Simulation summary

| formula | symmetry | method | result |
|---|---|---|---|
| ScPt$_2$Ga | P6$_3$/mmc | r2SCAN meta-GGA | elastic constant (C11) 233 GPa; elastic constant (C12) 158 GPa; elastic constant (C13) 117 GPa; elastic constant (C33) 236 GPa; elastic constant (C44) 48.4 GPa |
| Ti$_3$Pd$_4$Sn | Pmma | r2SCAN meta-GGA | states at the Fermi level per eV per atom of its element (Ti 3d) 1.41; states at the Fermi level per eV per atom of its element (Pd 4d) 0.29; states at the Fermi level per eV per atom of its element (Sn 5s) 0.032; states at the Fermi level per eV per atom of its element (Sn 5p) 0.32 |